| Formula | Space group | Functional | Worst-axis ρ_0λ [×10⁻¹⁶ Ω m²] |
|---|---|---|---|
| La2PdZn4Ge3 | P-4m2 | r2SCAN | 40.0 |
| AsSSc4Se2 | P2/m | r2SCAN | 23.0 |
| Nb2P5 | Pnma | r2SCAN | 26.9 |
| Cu2P2Zr | Cmcm | r2SCAN | 43.0 |
| Y4Pd3Ag | Pmm2 | r2SCAN | 28.1 |
| Cu2InSe2S | Cc | r2SCAN | 36.7 |
| Al5Pd4Ru | P4/mmm | r2SCAN | 22.0 |
| AgAu6Ge | P4/mmm | r2SCAN | 13.4 |
| Ca3MgRh8 | R3m | r2SCAN | 10.9 |
| AlIr2Ni2Ti2Zn | P-4m2 | r2SCAN | 64.2 |
| Ga3NiY2 | P3m1 | r2SCAN | 36.7 |
| SrFeRhSi2 | I-4m2 | r2SCAN | 42.1 |